Computed values

[r2SCAN+rVV10] (001) orthorhombic MgHf₂O₅ surface (space group Cmcm), 5.2 Å film: calculated lowest direct bandgap = 4.153 eV
[r2SCAN+D3(BJ)] In₂Ga₄Te₃S₃, Bi on the Te site (next to 3 Ga) in a sheet, 1 in 9 (remark: doubtful): substitution energy E_sub = 1.54 eV
[PBEsol] (001) orthorhombic TaCuGe surface (space group Pnma), 14.7 Å film: calculated E_g = 0.00 eV
[HISS] (110) tetragonal HfPdCu surface (space group I4mm), 9.5 Å film: E_vac − E_F = 4.35 eV
[r2SCAN+rVV10] (010) orthorhombic MnPt₂Zn₈ surface (space group Immm), 7.0 Å film (remark: not the ground state): N(E) within ~0.2 eV of E_F = 0.338 states/eV per atom, spin polarization near the Fermi level = -6.29 %, maximum site-projected spin moment = 4.086 μ_B
[mBEEF] tetragonal iron disilicide (space group P4/mmm), Nb on the Si site, 1 in 16: substitution energy E_sub = 1.39 eV
[PET-OMat-S (machine-learned potential)] orthorhombic CoPt₅Ni₆ (space group Immm): G_VRH = 85.43 GPa, Hill Young's modulus E_H = 224.7 GPa, Poisson's ratio (Voigt–Reuss–Hill average) = 0.315, polycrystalline longitudinal sound velocity = 4.621 km/s, polycrystalline shear wave velocity = 2.402 km/s, Debye temperature (elastic) = 340.7 K
[r²SCAN] monoclinic Ba₂SrPd₉ (space group C2/m), neutral native Ba interstitial, 36-atom cell: maximum host-atom displacement Δr_max = 1.417 angstrom
[PBEsol] hexagonal ScV₂B₆ (space group P6/mmm): ΔE_f = -0.84 eV per atom
[r²SCAN] NaAgIn2Te4 (space group I-4), neutral Na vacancy, 32-atom cell, from the pure elements: defect formation energy = 2.61 eV
[r²SCAN] (100) orthorhombic ordered In₀.₆Ga₀.₂Al₀.₂Sb surface (space group Imm2), 6.8 Å film: E_vac − E_VBM = 4.80 eV
[optPBE-vdW] cubic Ni₃AgC (space group Pm3̄m): mean atomic volume = 11.4 Å³/atom
[mBEEF] trigonal ordered Hf₀.₅Ti₀.₅As₀.₅P₀.₅ (space group P3̄m1), Pb on the As site, 1 in 8 (remark: doubtful: it includes the strain energy of another functional's geometry): substitution energy E_sub = 2.29 eV
[PBE0] thortveitite-type indium germanate, Ir on the In site, 1 in 6: calculated energy gap between occupied and unoccupied states = 2.631 eV
[SG4] orthorhombic Au₄Bi₄O₄Se₃S (space group Imm2) (remark: doubtful: it includes the strain energy of another functional's geometry): ΔE_mix vs. Cmme AuBiOS and Cmme AuBiOSe = 1.981 meV atom⁻¹
[LDA] (112̄0) hexagonal Ti₄C₂AsP surface (space group P6̄m2), 6.3 Å film: E_vac − E_F = 4.19 eV
[r²SCAN] damiaoite (PtIn₂), Na on the In site, 1 in 16: N(E) within ~0.4 eV of E_F = 0.364 states/eV per atom
[PBEsol] tetragonal SrAgIn₂Sn (space group I4mm): lowest zone-centre optic mode frequency (negative when imaginary) = 49.16 cm-1
[SevenNet-0 (machine-learned potential)] tetragonal Ti₅Ru₄Zn (space group P4/mmm), neutral Zn antisite on the Ti site (site 3 of 3), 40-atom cell, from the pure elements: defect formation energy = 0.37 eV
[PBEsol] V2CS (space group R-3m) (remark: without LO-TO splitting): ω_max(Γ) = 712 cm-1
[r2SCAN+rVV10] NiSi2 (space group Fm-3m): N(E) within ~0.4 eV of E_F = 0.281 states/eV per atom
[r²SCAN] Mg2SiO4 (space group Cmc21): lattice constant a = 2.764 angstrom, cell parameter along the b axis = 9.376 angstrom, c = 9.365 angstrom
[r²SCAN] orthorhombic MnFe₂PtNi₄ (space group Amm2): N(E) within ~0.4 eV of E_F = 0.579 states/eV per atom, spin polarization near the Fermi level = -52.86 %, G_VRH = 80.70 GPa, Hill Young's modulus E_H = 212.0 GPa, maximum site-projected spin moment = 3.731 μ_B, ΔE_mix vs. Cmmm Mn₃PtNi₄ and Cmmm Fe₃PtNi₄ = 11.45 meV atom⁻¹
[PBEsol] (112̄0) rhombohedral dizirconium carbide surface (space group R3̄m), 6.6 Å film: N(E) within ~0.2 eV of E_F = 1.058 states/eV per atom
[HISS] (110) antifluorite magnesium germanide surface, 6.7 Å film (remark: doubtful: it includes the strain energy of another functional's geometry): surface energy γ = 0.93 J m⁻²
[HSE06] CsH2N (space group P1), neutral Cs vacancy, 52-atom cell: calculated largest spacing between adjacent energy levels near the Fermi level = 2.859 eV, calculated energy gap between occupied and unoccupied states = 0.020 eV, net spin magnetic moment per cell = 1 μ_B
[MS-PBEl] trigonal Ti₈C₃P₂N₃ (space group P3̄m1): N(E) within ~0.4 eV of E_F = 0.313 states/eV per atom
[r²SCAN] orthorhombic SrZrCu₁₀ (space group Pmmm), Zn on the Cu site (site 2 of 5), 1 in 20: substitution energy E_sub = -0.30 eV
[HSE12] (100) orthorhombic PtSnS surface (space group Pca2₁), 6.1 Å film: calculated E_g = 1.70 eV
[HSE12s] (110) cubic Cs₂LiFeCl₆ surface (space group Fm3̄m), 14.1 Å film (remark: not the ground state): total magnetic moment per atom = 0.50 μB/atom
[PBEsol] orthorhombic ScRh₄Ga₃ (space group Pmmm), neutral missing Rh atom (next to 4 Ga and 4 Sc), 32-atom cell: N(E) within ~0.4 eV of E_F = 0.352 states/eV per atom
[DD-RSH-CAM] monoclinic vanadium pentoxide (space group Cc), neutral H at an interstitial site, 28-atom cell: net spin magnetic moment per cell = 1 μ_B, maximum site-projected spin moment = 1.077 μ_B